tetragonal MgPb4Se2Te3 in I4mm, tetragonal
functional: PET-OMat-S (machine-learned potential)
remark: without LO-TO splitting
highest optical phonon frequency at Γ: 209 cm^-1

monoclinic Ag2CuK2PdS4 in Cm, monoclinic
functional: MACE-MPA-0 (machine-learned potential)
remark: doubtful: the cell's symmetry or starting geometry may have kept it from a lower structure
cell volume per atom: 21 A^3/atom